First-principles data

Q: What does PET-OMat-S (machine-learned potential) give for RhCo4 (No. 166) (under uniaxial strain of +1.5% in the [0001] direction)?
A: The energy relative to the unstrained cell is 2.621 meV/atom and the uniaxial stress, positive in tension is 4.764 GPa.

Task: estimate the WC result for a 2D sheet of Sb2SeTe2 (+4.8% in-plane biaxial strain).
Answer: energy relative to the unstrained cell 35.18 meV/atom and mean in-plane stress, positive in tension 3.435 N/m

Task: estimate the MACE-MPA-0 (machine-learned potential) result for InCu7O4 (No. 12) (+0.75% (001) biaxial strain).
Answer: energy relative to the unstrained cell 0.228 meV/atom and mean in-plane stress, positive in tension 0.335 GPa

Task: estimate the r²SCAN+D3(BJ)-ATM result for Cd3MgZn2O6 (No. 157) (under uniaxial strain of +1% in the [11-20] direction).
Answer: energy relative to the unstrained cell 0.342 meV/atom and uniaxial stress, positive in tension 0.787 GPa

Q: What does GFN1-xTB (tight binding) give for wurtzite gallium nitride (+3.6% (0001) biaxial strain)?
A: The energy relative to the unstrained cell is 20.81 meV/atom and the mean in-plane stress, positive in tension is 6.675 GPa.

Q: What does PET-MAD-S 1.6 (machine-learned potential) give for TaNbN2 (No. 174) (-1.5% (0001) biaxial strain)?
A: The energy relative to the unstrained cell is 10.32 meV/atom and the mean in-plane stress, positive in tension is -9.710 GPa.

Q: What does PBE give for C15 Laves phase TaV2 (under uniaxial strain of +1.5% in the [001] direction)?
A: The energy relative to the unstrained cell is 1.188 meV/atom and the uniaxial stress, positive in tension is 1.948 GPa.

Q: What does SevenNet-l3i5 (machine-learned potential) give for HfW2MoN4 (P-6m2) (+0.5% uniaxial strain along [0001])?
A: The energy relative to the unstrained cell is 0.455 meV/atom and the uniaxial stress, positive in tension is 2.752 GPa.

Q: What does PET-MAD-S 1.6 (machine-learned potential) give for AlNO4 (No. 152) (shear strain of +1.5% between the [0001] and [1-100] directions)?
A: The energy relative to the unstrained cell is 0.391 meV/atom and the shear stress is 0.849 GPa.

Q: What does PBE+D3(BJ) give for Ga2TeSe (No. 164) (under biaxial strain of +3.6% in the (0001) plane, other dimensions fixed)?
A: The energy relative to the unstrained cell is 19.17 meV/atom and the mean in-plane stress, positive in tension is 3.010 GPa.

Q: What does PBE give for Sc5AlN6 (No. 12) (under uniaxial strain of -1% in the [100] direction)?
A: The energy relative to the unstrained cell is 1.436 meV/atom and the uniaxial stress, positive in tension is -3.985 GPa.

Task: estimate the GFN1-xTB (tight binding) result for B20 cobalt monosilicide (under biaxial strain of +1% in the (001) plane, other dimensions fixed).
Answer: energy relative to the unstrained cell 3.135 meV/atom and mean in-plane stress, positive in tension 4.205 GPa